Calculated properties

RPBE//rev-vdW-DF2 run on decomposition of adsorbed Al(CH3)Cl2 to adsorbed AlCl2 and adsorbed CH3 on the Co(0001) surface (remark: no saddle, as the path falls straight to the products; a reactant or product has no intact minimum) finished: peak energy of the proposed reaction pathway with respect to the gaseous reactant = -0.03 eV
DFT-LDA run on wurtzite GaN with In on 33.3% of the cation sites, (0001) film at -1% biaxial strain, one quasi-random Ga32In16N48 cell (remark: not checked against measurements) finished: unit-cell parameter a = 3.235 angstrom, lattice parameter c = 5.345 angstrom
ωB97M-V/SMD//B3LYP-D4 run on cleavage of the Si–Si bond in the Si cluster model SiH2(OH)-Si(OH)3 by aqueous HF2⁻, 3 further explicit waters, etchant at 1 mol/L, associative path (remark: this method missed its lab check; B3LYP-D4 and ωB97M-V disagree, so the saddle may be misplaced) finished: gas-phase electronic energy component of the Gibbs free energy of activation at 25 °C = -74.0 kJ mol⁻¹, contribution of implicit solvation to the free energy of activation at 25 °C = 65.8 kJ mol⁻¹, zero-point energy contribution to the Gibbs free energy of activation at 25 °C = 23.2 kJ mol⁻¹, ΔH_therm contribution to ΔG‡(25 °C) = -3.4 kJ mol⁻¹, contribution of the entropy of activation to ΔG‡ at 25 °C (−TΔS‡) = 61.3 kJ mol⁻¹
r²SCAN ΔSCF on r²SCAN+rVV10 geometries run on α-cristobalite SiO2(101) with 4.9 single silanols per nm², Si atom (in C3H9OSi; bonded to O and 2 C, and to O of the surface) of the adsorbed product of the step O-SiMe3* + H2O2 → O-SiMe2(OMe)* + H2O (earlier: SiMe3(NMe2) binds at O-H and loses NMe2 as HNMe2), coverage 0.61 per nm² (remark: not checked against measurements; the product may have lower forms) finished: Si 2p3/2 binding energy shift with respect to Si bound to one N and 3 C in gaseous (dimethylamino)trimethylsilane = 1.48 eV, initial-state part of the Si 2p3/2 shift (relative to Si bonded to N and 3 C in gaseous SiMe3(NMe2)) = 1.76 eV, final-state (screening) part of the Si 2p3/2 shift (relative to Si bonded to N and 3 C in gaseous SiMe3(NMe2)) = -0.28 eV
B2GP-PLYP-D3(BJ)//ωB97X-D3(BJ) run on gas-phase dissociative ionization e⁻ + GeCl2(NMe2)2 → GeCl(NMe2)2⁺ + Cl + 2 e⁻ (remark: not checked against measurements) finished: Eth (thermochemical, 0 K) = 10.41 eV
LAK on r²SCAN geometries run on amorphous phase of InGaZnO4 (3 K/ps quench), In atom (bonded to 6 O at 2.07 to 2.31 Å), defect-free, quenched sample 2 (remark: such values missed their lab check, which had only other elements; a learned potential made the glass) finished: QCC C_Q for In-115 = -230 MHz
PBE0-D3(BJ)/SMD//B3LYP-D4 run on HF-aided aqueous reaction of water with the SiO2 model cluster Si(OSiH3)(OH)2-OSiH3 that breaks the Si–O bond, 3 further explicit waters, etchant at 1 mol/L, associative path (remark: this method missed its lab check) finished: G(reactant complex) − G(separated reactants) at 25 °C = 17.2 kJ mol⁻¹, G_rel of the 1st TS (forming Si–O bond, 25 °C, zero at separated reactants) = 68.9 kJ mol⁻¹, G(first intermediate, adduct) − G(separated reactants) at 25 °C = 64.7 kJ mol⁻¹, Gibbs energy ΔG at 25 °C of transition state 2 (3 hydrogen transfers) referenced to infinitely separated reactants = 87.1 kJ mol⁻¹, Gibbs free energy of the second intermediate (adduct) relative to the separated reactants at 25 °C = 89.5 kJ mol⁻¹, Gibbs energy of the third reaction intermediate (adduct) minus the summed Gibbs energies of the individual reactants at 25 °C = 88.7 kJ mol⁻¹
ωB97M-V with measured sublimation enthalpies and rev-vdW-DF2's formation energy of the solid run on reaction NbH3Cp2(g) + 2 SiCl4(g) + 23/6 H2(g) → NbSi2(s) + CpH(g) + 5/3 CH3CCH(g) + 8 HCl(g) (remark: this method missed its lab check) finished: ΔH(298 K) of reaction = 7.11 eV
r²SCAN+rVV10//rev-vdW-DF2 run on SiH3N(C(CH3)(NCH(CH3)2))(CH(CH3)2)* → iPr-amd* + SiH3* on the Si-terminated CoSi2(111) surface, iPr-amd: N,N'-diisopropylacetamidinate (remark: the same calculation in rev-vdW-DF2 missed its lab check) finished: ETS − EIS, with the adsorbed reactant as initial state = 0.82 eV, apparent activation energy relative to the gas-phase reactant = -0.30 eV
HSE06 on r²SCAN geometries run on Ga2O3 (amorphous), Ga atom (bonded to 5 O; to 4 O without the defect; 2.97 Å from the defect) at interstitial H (charge -1; as a hydroxyl; nearest metals Ga at 2.5 Å, Ga at 2.5 Å, Ga at 2.8 Å, Ga at 3.0 Å and Ga at 3.0 Å) (remark: such values missed their lab check; a learned potential made the glass; metals trap two of the electrons, and in HSE06 such forms are almost never as stable as charge +1; includes a lasting rearrangement of the glass; the sign means little, as η is near 1) finished: ⁷¹Ga quadrupolar coupling constant C_Q = -18.6 MHz
CCSD(T)//ωB97X-D3(BJ) run on the gas-phase dissociative electron attachment e⁻ + BH(OiPr) → BH⁻ + OiPr (remark: not checked against measurements) finished: Eth (thermochemical, 0 K) = 4.98 eV
dielectric-dependent range-separated hybrid r²SCAN run on NH_S substitutional complex in monolayer 1T-SnS2 without substrate finished: q at EF = E_VBM + Eg/2 = 0.00 e, only stable defect charge = 0.00 e
r²SCAN + transition-state theory with r²SCAN vibrations run on pentatitanium trisilicide (space group P63/mcm), 0.2 at.% excess Si (remark: this method missed its lab check on diffusion in compounds; a lower path may exist) finished: Ea of Ti net-transport diffusivity (not tracer) at 300 °C, ∥ c = 3.40 eV, log10 D_Ti (cm²/s) at 100 °C, ∥ c, net transport, not tracer = -48.0, log10 D_Ti (cm²/s) at 300 °C, ∥ c, net transport, not tracer = -32.0, log10 D_Ti (cm²/s) at 400 °C, ∥ c, net transport, not tracer = -27.5, D0 of Ti for net transport (not tracer), ∥ c = 0.008 cm²/s, c-axis diffusion activation volume of Ti for net transport, not tracer diffusion = 0.81 atomic volumes
PBE0-D3(BJ) on r²SCAN+rVV10 geometries run on amorphous SiOCN with 11% H (modelled as Si40O40N18C10H14), reaction Si-N + H2O → Si-OH + H-N of one molecule with one Si-N bond, at the bond with the lowest transition state found (remark: barely checked against measurements; the glass is a bond-switching model; probably about 0.2 eV too low, to judge by coupled cluster on molecules; the attacked bond doesn't fully break) finished: barrier height from the molecule's lowest-energy configuration adjacent to the bond = 0.83 eV
HSE06 on r²SCAN geometries run on amorphous In-Zn oxide (In:Zn = 2:1), O atom (bonded to 2 In and 1 Zn; to 2 In and 2 Zn without the defect; 3.81 Å from the defect) at an O vacancy (charge +2; the missing O was bonded to 3 In and 1 Zn; nearest metals Zn at 1.9 Å, In at 2.3 Å, In at 2.6 Å, In at 2.7 Å and In at 3.2 Å) (remark: such values missed their lab check; a learned potential made the glass) finished: nuclear quadrupole coupling constant C_Q of ¹⁷O = 4.03 MHz
rev-vdW-DF2//r²SCAN+rVV10 run on clean Si(001)-2×1, strained by −1.5% in its plane, reaction PH3(g) → PH2* + H* (dissociative adsorption) at the two atoms of one dimer (bare Si and bare Si), 2.29 nm² cell (remark: not checked against measurements) finished: ΔE_ads before reaction (negative if bound) = -1.14 eV, ΔE_rxn from the separated reactants to the product = -2.11 eV